Computed values

1. Li4Al2Si (R-3m): r2SCAN density 1.72 g/cm³, cohesive energy 2.79 eV/atom, states at Fermi level 0.214 per eV per atom